Simulation summary

compound  space group  system  method  remark  ionization potential [eV]  measured
beta-MoO3  P21/c  (102) surface, ending in O over MoO, from the bulk band edges  HSE  -  9.24  MoO3 (Pnma): ionisation energy = 9.5 eV
(110) monoclinic zinc fluoborate surface  #15  outermost layer F, subsurface B, from the bulk band edges  r²SCAN+rVV10  -  10.77  -
LiGeTaO5  C2/c  (001) surface, ending in half a plane of LiGeO over O, from the bulk band edges  HSE  -  8.57  -
Ag2Te4O11  P-1  (001) surface, ending in Ag over half a plane of Te and O, from the bulk band edges  HSE  -  5.57  -
(101) tetragonal barium manganese arsenide surface  #139  outermost layer a half-occupied layer of Ba, subsurface Mn, from the bulk band edges  r²SCAN  -  2.45  -
(11-1) monoclinic K3FeO3 surface  #12  outermost layer K, subsurface K2O, from the bulk band edges  r²SCAN+U  -  2.73  -
DyTaO4  P2/c  (001) surface, ending in O over O and DyTa, from the bulk band edges  HSE  4f levels left out  8.68  -
(110) monoclinic Gd3Y13O24 surface  #5  outermost layer O, subsurface YO, from the bulk band edges  r²SCAN  -  5.13  -
K2AgF4  P21/c  (010) surface, ending in F over K, from the bulk band edges  r²SCAN  -  5.40  -
(210) NaCl-type barium monotelluride surface  -  outermost layer BaTe, subsurface BaTe, from the bulk band edges  r²SCAN+rVV10  -  4.60  BaTe (cubic, Fm-3m): ionisation energy = 4.8 eV (298 K, photoelectric threshold)
In7Se10  R32  (11-20) surface, ending in Se over 2 Se, from the bulk band edges  r²SCAN+rVV10  -  5.97  -
SrSn4Te5  Immm  (011) surface, ending in half a plane of Te over Sn, Te, Sn, Te and Sr, from the bulk band edges  r²SCAN+rVV10  -  4.50  -
(100) orthorhombic MgV3O7 surface  #62  outermost layer Mg, subsurface 2 O, O and 2 V, from the bulk band edges  HSE  -  5.52  -
(010) orthorhombic Ba2TmInSe5 surface  #36  outermost layer Se, subsurface InSe, from the bulk band edges  HSE  4f levels left out  6.26  -
(110) tetragonal BeZnSn2As4 surface  #121  outermost layer a half-occupied layer of As, subsurface BeZnAs2, from the bulk band edges  HSE  -  5.35  -
Na2Mn(NH2)4  P21/c  (10-1) surface, ending in H over H (out of NaNH), NH2 (out of NaN3H3), H, NaN2H (out of NaN3H3), NaN (out of NaNH) and Mn, from the bulk band edges  r²SCAN  -  3.56  -
(110) fergusonite cerium orthoniobate surface  -  outermost layer CeO, subsurface O, from the bulk band edges  r²SCAN+U  -  2.53  -
(10-1) monoclinic Sr3Cu3(PO4)4 surface  #15  outermost layer SrO, subsurface O, P, O, O, Cu, O, PO, O, O, SrCu, O, O, PO, O, Cu, O, O, P, O, SrO, SrO, O, P, O, O, Cu, O and O, from the bulk band edges  r²SCAN  -  4.63  -
(10-10) hexagonal RbCd(CO3)F surface  #187  outermost layer Rb, subsurface 2 O, from the bulk band edges  HSE  -  4.70  -
(110) tetragonal CuHg2AlS4 surface  #82  outermost layer a half-occupied layer of CuHg, subsurface S, from the bulk band edges  HSE  -  6.85  -
(0001) rhombohedral Ba3Ta2O8 surface  #166  outermost layer Ba, subsurface 3 O, from the bulk band edges  r²SCAN  -  4.76  -
alpha-NiMoO4  C2/m  (110) surface, ending in half a plane of O over Mo, from the bulk band edges  r²SCAN+U  -  7.98  -
(0001) hexagonal BaAgP surface  #194  outermost layer a half-occupied layer of Ba, subsurface AgP, from the bulk band edges  HSE  The ionisation energy lies outside the usual range, so it may be wrong  1.11  -
(10-10) 6H-barium titanium oxide surface  -  outermost layer 2 O, subsurface Ba2Ti2O2, from the bulk band edges  r²SCAN  -  4.85  -
CaCoTe2O8  Cmmm  (010) surface, ending in 2 O over CaCoTe2O4, from the bulk band edges  r²SCAN+U  -  6.88  -
(110) orthorhombic BaMg2Ti2O7 surface  #44  outermost layer a half-occupied layer of O, subsurface Ba, from the bulk band edges  r²SCAN  -  4.06  -
(001) tetragonal Nb2Ir2InSb surface  #122  outermost layer a half-occupied layer of Ir, subsurface Nb2InSb, from the bulk band edges  r²SCAN  -  4.50  -
ScRhZn4  F-43m  (110) surface, ending in 2 Zn over ScRhZn2, from the bulk band edges  HSE  -  3.64  -
(100) orthorhombic perovskite calcium manganese oxide surface  -  outermost layer 2 O, subsurface Ca, from the bulk band edges  r²SCAN+U  -  6.94  -
mcbirneyite (copper(II) orthovanadate)  -  (010) slab, outermost layer O (out of VO2), subsurface VO (out of VO2) and CuO, from the bulk band edges  HSE  -  9.30  -
(001) tetragonal RuGa3 surface  #136  outermost layer a half-occupied layer of Ga, subsurface Ga, from the bulk band edges  r²SCAN  -  4.45  -
La2CuSbS5  Ima2  (100) surface, ending in half a plane of S over LaSbS, from the bulk band edges  HSE  -  6.08  -